crystal, space group, method, bulk modulus [GPa]
Y2Fe2BC, "Imma, #74", PET-OMat-S (machine-learned potential), 79
MgNb2Rh3, P4/mmm, PBEsol, 179
LiGaSeS, "I212121, #24", SevenNet-l3i5+D3(BJ) (machine-learned potential), 43
MoPd3 intermetallic, "Pmmn, #59", r²SCAN, 229